formula	symmetry	case	method	remark	result	observed
Al4AsP3	P-43m	-	DFT (PBE)	-	hole conductivity effective mass (directional harmonic mean) 0.312 m_0; modulus of rigidity (Hill average) 46.26 GPa; E_Hill 115.9 GPa; stiffness matrix element C11 120.4 GPa; stiffness matrix element C12 56.91 GPa	-
BaCaZr2O6	Imm2	sheared by +1.5% between the [001] and [010] axes	DFT (PBE)	-	calculated direct band gap 3.754 eV	-
AgSn2	I4/mmm	-	DFT (PBE)	-	density of states N(E) averaged over approximately EF ± 0.2 eV 0.404 states/eV per atom; mean Fermi speed 9.555 10⁵ m/s	-
ordered Sc0.6Al0.4N	I4/mmm	-	r2SCAN meta-GGA	-	lowest Γ-point phonon frequency excluding acoustic modes (imaginary reported as negative) 97.78 cm-1	-
BST 50/50	Fm-3m	+1% biaxial strain parallel to (001)	DFT (PBEsol)	doubtful	hole conductivity effective mass (directional harmonic mean) 1.141 m_0	-
ferroelectric LiTaO3	R3c	-0.5% biaxial strain in the (0001) plane	DFT (PBE)	-	strain perpendicular to the (0001) plane 0.302 %	-
Sc2YAlO6	R3	-	DFT (PBEsol)	doubtful: it includes the strain energy of another functional's geometry	E_form -3.47 eV per atom	-
Bi2P2Se3	R-3m	-	DFT (PBEsol)	-	calculated Eg 0.00 eV	-
TeSe	P1	P1-type order, 33% pairs of dissimilar atoms	DFT (PBEsol)	-	D_calc 6.143 g cm⁻³; average nearest-neighbor distance 2.620 Å; unit cell dimension a 4.183 Å; b-axis lattice constant 6.921 Å; c-axis lattice parameter 6.928 Å	-
ordered Ta0.5Nb0.5P	Imm2	-	DFT (PBE)	-	mean atomic volume 16.0 Å^3/atom	-
CaAg	Cmcm	+1% biaxial strain parallel to (001)	PBE+D3	-	density of states N(E) averaged over approximately EF ± 0.2 eV 0.588 states/eV per atom; mean Fermi speed 5.542 10⁵ m/s	-
ordered Mg0.5Zn0.5O	P-4m2	-1% biaxial strain parallel to (001)	DFT-LDA	-	unit cell dimension a 3.184 Å; c-axis lattice parameter 4.499 Å; D_calc 4.430 g cm⁻³; average nearest-neighbor distance 1.946 Å; min. Zn–1NN distance 1.955 Å; longest Zn–neighbour distance in the first coordination sphere 1.955 Å	-
PdNiSi2	P4mm	under an applied pressure of 1.5 GPa	PET-MAD-S 1.6 (machine-learned potential)	-	mean atomic volume 12.7 Å^3/atom	-
K2TaNbO6	P4mm	-	HSE06@PBE	-	calculated Eg 3.47 eV	KTa0.5Nb0.5O3 (alloy): band gap 3.6 eV
C15 ThRu2	-	+1% biaxial strain parallel to (001)	r2SCAN meta-GGA	-	D_calc 12.95 g cm⁻³; average nearest-neighbor distance 2.832 Å; min. Th–1NN distance 3.122 Å; longest Th–neighbour distance in the first coordination sphere 3.307 Å; strain perpendicular to the (001) plane -1.877 %	-
FeCo2B	Pnma	-	SCAN	-	total magnetic moment per atom 1.35 μ_B/atom	-
GdNi4B4	P42/nmc	-	PBE+U	-	total magnetic moment per atom 0.80 μ_B/atom	-
wurtzite Si0.5Ge0.5	P63mc	-	HSE06@PBE	-	calculated Eg 0.99 eV	Si0.5Ge0.5 (alloy, amorphous): optical gap 1.45 eV (film, hydrogenated a-Si,Ge:H, about 50 at.% Ge, glow discharge, Tauc plot)
PtNbS2Se2	P3m1	-	PBE+D3(BJ)	-	density of states N(E) averaged over approximately EF ± 0.2 eV 0.617 states/eV per atom	-
TlScS2	P63/mmc	-	DFT (PBEsol)	-	E_form -1.42 eV per atom	-
In2GaP3	I-4m2	on the lattice of In2GaAs3	DFT-LDA	-	bulk modulus B0 44 GPa	-
BC2P	Pmm2	-	HSE06@PBE	-	calculated Eg 0.98 eV	-
La2Co3Cu3	Pmmm	-2.4% biaxial strain parallel to (001)	DFT-LDA	-	ΔE vs. the undeformed cell 8.804 meV/atom	-
EuCdZnP2	P3m1	-1.5% biaxial strain in the (11-20) plane	DFT (PBEsol)	-	total magnetic moment per atom 1.40 μ_B/atom	-